r²SCANh gives NbTi7InSi15O48 in P1, #1 a ρ of 3.37 g/cm^3.

HSE06 predicts that Th5LaCs2O11N in P-3m1, #164 has a ρ of 8.37 g/cm^3.